* AgGaTe₃Zn (I-42d, tetragonal): r2SCAN net magnetic moment μ 0.00 μB/atom
* Ta2ZnGa2Al3 (P-4m2): r2SCAN ΔE_f -0.26 eV per atom
* NbO₄Rh (I4₁md, tetragonal): HSE06 V/N 11.1 A^3/atom
* ordered Mg₀.₅Hg₀.₅SiAs₂ (I-4, tetragonal): DD-RSH-CAM with spin-orbit coupling calculated E_gap 1.51 eV
* Cu₂GaY₃ (P-3m1, trigonal): r2SCAN bulk modulus 73 GPa
* CoGe₂O₆Sr (C2/c, monoclinic): r2SCAN+U volumetric mass density 5.11 g/cc, energy above the convex hull of competing phases -5 meV/atom
* Ni₃O₉Sr₄ (P321, trigonal): r2SCAN+U (remark: the magnetic order is undecided) net magnetic moment μ 0.04 μB/atom
* CoMn (R-3m, rhombohedral): r2SCAN V/N 12.2 A^3/atom
* (011) Ga₂O₉Y₄ surface (P2₁/c, monoclinic): r2SCAN+rVV10 surface formation energy 1.44 J m⁻²
* InLa₃Te₆ (Cmc2₁, orthorhombic): r2SCAN's bands fitted to HSE06's (with spin-orbit coupling) band-gap energy of the bands employed, from HSE06 with spin-orbit coupling (SOC) 1.35 eV
* Pd3Tl2Sb (Cmcm): r2SCAN, intrinsic part, bands filled at 300 K σ_SH (r2SCAN, spin ∥ spin current) 377 ħ/e S/cm, spin Hall conductivity σ_SH from the r2SCAN meta-GGA 298 ħ/e S/cm
* TbPd2Cu3 (P6/mmm), (11-21) surface: r2SCAN surface formation energy 1.51 J m⁻²